First-principles data

HSE06 at r²SCAN's lattice gives a nitrogen–zinc defect pair (N<sub>As</sub>–Zn<sub>Ga</sub>) in gallium arsenide (GaAs) (defect charge -1, point group C3v) a mean bond length d_N–Ga from the defect N to its 3 nearest Ga atoms (64-atom host supercell, 1×1×1 k-mesh) of 2.024 Å.
HSE06 at r²SCAN's lattice predicts that a nitrogen–zinc defect pair (N<sub>P</sub>–Zn<sub>Ga</sub>) in gallium phosphide (GaP) (defect charge -1, point group C3v) has a mean bond length d_N–Ga from the defect N to its 3 nearest Ga atoms (64-atom host supercell, 1×1×1 k-mesh) of 2.008 Å.